DFT results

AgHfNb, (100) thin film, about 8 Å thick, with Cu for the outermost Ag
functional: DFT (r2SCAN)
DOS within ~0.2 eV of EF: 0.785 states/eV per atom

PtSc₆Te₂ (P-62m)
functional: DFT (PBEsol)
minimum optical phonon frequency ω_min at the Γ point (imaginary modes negative): 50.02 cm⁻¹

Ba₃O₉Ti₂Zr (Amm2), neutral Ba-site vacancy (VBa) (site 2 of 2), 30-atom cell, from the pure elements
functional: DFT (PBEsol)
remark: doubtful
formation enthalpy: 9.4 eV

CPbSi₈ (Cm)
functional: DFT (PBEsol)
remark: doubtful: the cell's symmetry or starting geometry may have kept it from a lower structure
mean atomic volume: 19 A^3/atom

Co₂CuTi₂ (P4/mbm)
functional: DFT (LDA)
remark: doubtful: it includes the strain energy of another functional's geometry
formation energy: -0.3 eV per atom

BaBr₂H (P2/m), neutral Ba-site vacancy (VBa) (16-fold site), 32-atom cell
functional: DFT (LDA)
maximum local spin moment: 0.000 μB

AlMn₂Ti (P4/mmm)
functional: DFT (PBEsol)
DOS within ~0.4 eV of EF: 0.711 states/eV per atom
spin polarization ratio near the Fermi energy: -53.38 %
maximum local spin moment: 1.704 μB

As₄HgMgSi₂ (I-4), Se at the As position (SeAs), 1 in 20
functional: DFT (r2SCAN)
calculated largest Eg near the Fermi energy: 1.042 eV
calculated energy gap between occupied and unoccupied states: 0.000 eV